First-principles data

- NaGdCu$_6$O$_8$ (Pm$\bar{3}$), element: Cu: harmonic phonons (r²SCAN+U, with PBEsol+U's Born charges) RMS displacement of Cu along one axis at 0 K (r2SCAN+U) 0.0387 Å, RMS displacement of Cu along one axis at 298 K (r2SCAN+U) 0.07 Å